Simulation summary

A two-dimensional structure of calcium iodide was studied in PBE+D2 (remark: doubtful: it includes the strain energy of another functional's geometry), where its formation enthalpy equals -1.9 eV per atom.
Within r²SCAN, tetragonal barium titanium niobium oxide (Ba<sub>2</sub>TiNbO<sub>6</sub>) (P4/mmm, tetragonal) (remark: doubtful: it includes the strain energy of another functional's geometry) is found to have a formation enthalpy of -3.3 eV per atom.
Within GGA-PBE, orthorhombic magnesium fluoride (Imma, orthorhombic) (initially C2/m) is found to have a formation enthalpy of -3.5 eV per atom. In the lab, MgF2 (P42/mnm) shows a formation enthalpy of -1124.2 kJ/mol (298 K).
Within GGA-PBE, ZrMn6Al3As3 (P-6m2) (remark: doubtful: it includes the strain energy of another functional's geometry) is found to have a formation enthalpy of -0.3 eV per atom.
Rb2PbO3 (Cmcm) was studied in r²SCAN (remark: doubtful: it includes the strain energy of another functional's geometry), where its formation enthalpy equals -1.4 eV per atom.
Within GGA-PBEsol, trigonal titanium tungsten carbide (TiWC) (P3m1, trigonal) (remark: doubtful: it includes the strain energy of another functional's geometry) is found to have a formation enthalpy of -0.5 eV per atom.
Within GGA-PBEsol, Ti<sub>2</sub>AlN MAX phase is found to have a formation enthalpy of -1.3 eV per atom.
monoclinic cesium trivanadate (P2<sub>1</sub>/m, monoclinic) was studied in PBE+U, where its formation enthalpy equals -2.4 eV per atom.
Within PET-MAD-S 1.6 (machine-learned potential), tetragonal HfTaPtZn intermetallic (P4mm, tetragonal) is found to have a formation enthalpy of -0.3 eV per atom.
hexagonal TaAl intermetallic (P-6m2, hexagonal) was studied in LDA (remark: doubtful: it includes the strain energy of another functional's geometry), where its formation enthalpy equals -0.1 eV per atom. In experiments on TaAl (phase not stated), the formation enthalpy is -19.2 kcal/mol (298 K).
monoclinic iridium ditelluride (C2/m, monoclinic) was studied in PBE+D3(BJ), where its formation enthalpy equals -0.3 eV per atom.
Sr2PbTiO6 (P4/mmm) was studied in GGA-PBEsol, where its formation enthalpy equals -2.4 eV per atom.
monoclinic lithium tantalum niobium oxide (Li<sub>2</sub>TaNbO<sub>6</sub>) (C2, monoclinic) was studied in GGA-PBE, where its formation enthalpy equals -2.6 eV per atom.
tetragonal Cd2 Mg1 S1 Se2 (I-4m2, tetragonal) was studied in GGA-PBE, where its formation enthalpy equals -0.8 eV per atom.
NbSF2 (P4/mmm) was studied in revPBE, where its formation enthalpy equals -2.2 eV per atom.
cubic perovskite cadmium titanate (Pm-3m, cubic) was studied in GGA-PBE (remark: doubtful: it includes the strain energy of another functional's geometry), where its formation enthalpy equals -2.0 eV per atom. As measured, CdTiO3 (phase not stated) has a formation enthalpy of -1231.8 kJ/mol, or -2.5535 eV/atom (298 K).
orthorhombic hafnium zirconium titanium nitride (HfZrTiN<sub>3</sub>) (Imm2, orthorhombic) was studied in SevenNet-0 (machine-learned potential), where its formation enthalpy equals -1.8 eV per atom.
Within SevenNet-l3i5 (machine-learned potential), trigonal ordered Ga<sub>0.75</sub>Al<sub>0.25</sub>N (P3m1, trigonal) is found to have a formation enthalpy of -0.7 eV per atom.
tetragonal lead titanium vanadium oxide (Pb<sub>2</sub>TiVO<sub>6</sub>) (P4/mmm, tetragonal) was studied in LDA (remark: doubtful: it includes the strain energy of another functional's geometry), where its formation enthalpy equals -2.4 eV per atom.
Within GGA-PBEsol, double perovskite barium nickel tungstate is found to have a formation enthalpy of -2.4 eV per atom.
Within GGA-PBE, orthorhombic BST50 (Amm2, orthorhombic) (remark: doubtful: it includes the strain energy of another functional's geometry) is found to have a formation enthalpy of -3.1 eV per atom.
α-calcium hydride was studied in PET-OMat-S (machine-learned potential), where its formation enthalpy equals -0.6 eV per atom. Experimentally, it has a formation enthalpy of -45.1 kcal/mol (orthorhombic, C29 type).
Within r²SCAN, orthorhombic ordered Zn<sub>3</sub>Sn<sub>0.5</sub>Ge<sub>0.5</sub> (Pmm2, orthorhombic) is found to have a formation enthalpy of 0.2 eV per atom.
hexagonal S4 Se4 V1 W3 (P-6m2, hexagonal) was studied in PBE+D3(BJ), where its formation enthalpy equals -0.8 eV per atom.